gas-phase ligand exchange between RhF₆ and SiH(CH₃)₃ to form RhHF₅ and SiF(CH₃)₃ by ωB97X-D3(BJ) → Rh-F distance (reacting bond in the first reactant) 1.81 Å, Rh-F Mayer bond order (reacting bond in the first reactant) 0.90, Hirshfeld charge on the Rh in the first reactant 1.05 e, Si-H distance (reacting bond in the second reactant) 1.49 Å, Si-H Mayer bond order (reacting bond in the second reactant) 0.94, Hirshfeld charge on the Si in the second reactant 0.36 e
the product complex of the gas-phase ligand exchange RhF6 + Zn(C2H5)2 → Rh(C2H5)F5 + Zn(C2H5)F, quartet by ωB97X-D3(BJ) → Rh-F distance (bond that the reaction breaks) 4.78 Å, Rh-F Mayer bond order (bond that the reaction breaks) 0.00, Zn-C distance (bond that the reaction breaks) 4.83 Å, Zn-C Mayer bond order (bond that the reaction breaks) 0.00, Rh-C distance (bond that the reaction forms) 2.06 Å, Rh-C Mayer bond order (bond that the reaction forms) 0.89